DFT results

Within RPBE//rev-vdW-DF2, the reaction WOF4(g) + 2 HCHO(g) → W(s) + CO2(g) + CO(g) + 4 HF(g) (remark: this method missed its lab check, putting depositions too far uphill) is found to have an electronic reaction energy of 2.08 eV, a reaction free energy with each gas at 1 bar (200 °C) of 0.20 eV, a reaction free energy with each gas at 1 bar (300 °C) of -0.18 eV and a reaction free energy with each gas at 1 bar (400 °C) of -0.57 eV.
Vacancy-assisted Li migration in Pd₂Si (dipalladium silicide) in P6̄2m, #189 (substituting for Pd, as a complex with a vacant Pd site) was studied in r²SCAN (remark: not checked against measurements; the whole cell distorts, so it may depend on the cell's size; activation energies built on it missed their lab check), where its migration barrier (within the (001) plane) equals 1.15 eV, its upper bound on the migration barrier (in all three dimensions) equals 1.42 eV and its top of the highest hop in which the guest moves (above the lowest guest-vacancy pair) equals 0.61 eV.
An O atom (bonded to 2 In and 1 Zn; 3.01 Å from the defect) at an O vacancy holding one H (charge +1; as H on metal; the missing O was bonded to 1 In, 2 Ga and 1 Zn; nearest metals Ga at 1.8 Å, Zn at 2.2 Å, In at 2.4 Å, Ga at 3.1 Å and Zn at 3.5 Å) in amorphous In-Ga-Zn-O (In:Ga:Zn = 2:3:1) was studied in r²SCAN (remark: not checked against measurements; a learned potential made the glass; includes a lasting rearrangement of the glass; without the cell's charged background, about 0.2 eV higher per unit of positive charge; with the core hole its sign may differ), where its initial-state O 1s binding-energy shift (relative to its element's mean in the defect-free film) equals -0.45 eV and its initial-state O 1s binding-energy shift (relative to the same atom without the defect) equals -0.32 eV.
An O atom (bonded to 4 Zn; 3.57 Å from the defect) at interstitial H (charge +1; as a hydroxyl; nearest metals Zn at 2.4 Å, Zn at 2.5 Å, Zn at 2.6 Å, Zn at 2.6 Å and Ga at 2.8 Å) in amorphous Ga-Zn oxide (Ga:Zn = 1:5) was studied in r²SCAN (remark: not checked against measurements; a learned potential made the glass; without the cell's charged background, about 0.2 eV higher per unit of positive charge; with the core hole its sign may differ), where its initial-state O 1s binding-energy shift (relative to its element's mean in the defect-free film) equals 0.52 eV and its initial-state O 1s binding-energy shift (relative to the same atom without the defect) equals -0.02 eV.